Calculated properties

With r2SCAN meta-GGA, we obtain for ordered Ta0.75Nb0.25Mn (space group Pmmm, orthorhombic) an ε2 at 3 eV excluding the intraband (Drude) term of 29 and an ε2 at 5 eV excluding the intraband (Drude) term of 16.